Simulation summary

Cd3HgCl5Br3 (space group Cm); MACE-MPA-0+D3(BJ) (machine-learned potential) (remark: without LO-TO splitting); highest optical phonon frequency at Γ: 226 cm-1
Ni2GeSi (space group Pmc21); SevenNet-0 (machine-learned potential) (remark: without LO-TO splitting); highest optical phonon frequency at Γ: 336 cm-1
Fe2PtPd (space group Pmmm); PET-OMat-S (machine-learned potential) (remark: without LO-TO splitting); highest optical phonon frequency at Γ: 255 cm-1
FeCoPtNi (space group Pmm2); EAM (force field) (remark: without LO-TO splitting); highest optical phonon frequency at Γ: 292 cm-1
Cd4HgS5 (space group R3m); PET-OMat-S+D3(BJ) (machine-learned potential) (remark: without LO-TO splitting); highest optical phonon frequency at Γ: 295 cm-1
MnFe2Co2 (space group C2/m); MEAM (force field) (remark: doubtful: it relaxed to a cell whose proportions differ from the given one's by over 8%; without LO-TO splitting); highest optical phonon frequency at Γ: 287 cm-1
Li4Mg2AuGa (space group R3m); DFT (PBE) (remark: without LO-TO splitting); highest optical phonon frequency at Γ: 353 cm-1
Au3AgIn (space group P3m1); MACE-MPA-0 (machine-learned potential) (remark: without LO-TO splitting); highest optical phonon frequency at Γ: 138 cm-1